DFT results

| Formula | Symmetry | System | Method | Remark | Result |
|---|---|---|---|---|---|
| Ag1 Au1 S2 | P2_1/c, #14 | neutral S monovacancy (site 1 of 2), 32 atoms per supercell, pure elements as reference | r²SCAN+SOC | doubtful: it includes the strain energy of another functional's geometry | formation energy 1.97 eV |
| Ti3 W2 Zn1(110) surface | P4/mmm, #123 | 4.5 Å thick film | PET-OMat-S (machine-learned potential) | - | E_surf 2.00 J/m² |
| Nb4 Si1 Zn1 | P4/mcc, #124 | In replacing Si, site fraction 1/4 | r²SCAN+SOC | - | substitution energy E_sub 3.12 eV |
| Ag1 Au4 Ni1 | P4/mmm, #123 | neutral He interstitial, 24-atom host supercell | PBEsol | - | N(E) within ~0.4 eV of E_F 0.604 states/eV per atom |
| In2Al4Te5Se | Cm | - | r²SCAN+D3(BJ) | - | orientationally averaged effective hole mass (harmonic average) 0.893 m₀ |
| face-centered cubic Co | - | substitutional W dopant, site fraction 1/27 | WC | - | N(E) within ~0.4 eV of E_F 1.263 states/eV per atom; spin polarization near E_F -54.35 %; largest local spin magnetic moment μ_spin 1.633 Bohr magnetons |
| Hf4 Mo1 Pd3(110) surface | P4/mmm, #123 | 11.5 Å thick film | SOGGA | - | electron work function 4.04 eV |
| ordered Sn0.25Ge0.75(100) surface | P2/m, #10 | H-terminated 20.5 Å slab | r²SCAN+rVV10 | doubtful: a label or description may not fit the structure that was computed | calculated band gap 0.00 eV |
| Si1 Zr2 | I4/mcm, #140 | Bi replacing Si, site fraction 1/8 | PBEsol | - | N(E) within ~0.4 eV of E_F 0.575 states/eV per atom |
| In2AlBSb4 | Cm | (010) surface, 4.3 Å film | r2SCAN | - | ionization energy 5.22 eV |
| Ag1 Cu1 Ga1 | P-6m2, #187 | In replacing Ga, site fraction 1/12 | PBEsol | doubtful | N(E) within ~0.4 eV of E_F 0.281 states/eV per atom |
| 1T-PtS2 | P-3m1 | Fe substituting for Pt, 1 in 9 | r²SCAN+rVV10 | - | unit-cell parameter a 3.542 Å; cell length c 4.961 Å; mean dopant–neighbour distance over the 6 closest atoms 2.307 Å; volumetric strain based on volume per atom -3.693 % |